Calculated properties

crystal; symmetry; case; functional; remark; result
monoclinic CdHgZn2Te4; Pm; -; GAM; -; formation energy -0.25 eV per atom
cubic V6GeSb; Pm-3; silicon substituting for antimony, substituted fraction x = 1/4; MS-B86bl; -; substitution energy -0.84 eV
La2Rh4Ge3Si; P-4m2; neutral La vacancy, 30-atom cell, from the pure elements; SOGGA; doubtful: it includes the strain energy of another functional's geometry; formation energy 4.95 eV
hexagonal Ru4Rh3; P6_3/m; -; r2SCAN meta-GGA; -; volume 13.6 Å³ per atom
monoclinic VSnS4; P2/c; 2D sheet, 2-layer; HISS; -; net magnetic moment 0.17 μB per atom
rhombohedral Sc4Rh2Ga(0001); R-3m; film 7.3 angstroms in thickness; HISS; -; density of states within about 0.2 eV of the Fermi level 0.251 states/eV per atom
HfNb6Mo2; -; (001)-oriented film, thickness t ≈ 9 Å (ordered-cell indices); HSEsol+SOC; -; computed band gap 0.00 eV
Au3SnSb2; Fmmm; -; HSE06 hybrid DFT; -; density of states within about 0.4 eV of the Fermi level 0.340 states/eV per atom
thortveitite (Sc2Si2O7); C2/m; -; HSE06 hybrid DFT; -; "computed widest gap near the Fermi level 6.386 eV; computed gap between filled and empty levels 6.386 eV"
SrLaCuTe3; P21/m; (010) surface, 6.6 Å film; GGA-PBEsol; -; electron affinity 3.43 eV
ZnGa2O4 spinel; -; selenium substituting for gallium, substituted fraction x = 1/8; GAM; -; "net spin moment of the cell 0.998 μB; largest spin moment on one atom 0.429 μB"
trigonal BaCa2Br6(11-20); P-31m; film 14.7 angstroms in thickness; HSEsol; -; computed smallest direct gap 5.444 eV